Simulation summary

formula	system	method	remark	result
bare a-InGaZnO4	N atom (bonded to 2 C and Ta, and to Zn of the surface) of intact adsorbed Ta(NMe2)5, coverage 0.86 per nm²	PBEsol ΔSCF on r2SCAN+rVV10 geometries	not checked against measurements; one small patch, and a learned potential made the glass; partly dissociated, with a bond stretched by over 18%; at best metastable, as a reacted form is lower; a bond of the surface opens	core-level N 1s binding-energy shift (relative to N bonded to 2 C and Ta in gaseous Ta(NMe2)5, a mean over 5 such atoms) 0.76 eV
Si3N4 on Si(001)	N atom (bonded to 1 H at 1.03 Å and 3 Si at 1.79 to 2.00 Å; bonded to the added H; 0.2 Å into the amorphous Si3N4 from the interface) at interstitial H (charge +1; 0.4 Å into the Si from the interface) in a stack	PBEsol ΔSCF on HSE06 geometries	atoms' shifts narrowly missed their lab check; one small model of the interface	core-level N 1s binding-energy shift (relative to the mean line inside the amorphous Si3N4 without the defect) 1.65 eV; initial-state part of the N 1s shift (relative to the mean line inside the amorphous Si3N4 without the defect) 2.02 eV; final-state (screening) part of the N 1s shift (relative to the mean line inside the amorphous Si3N4 without the defect) -0.37 eV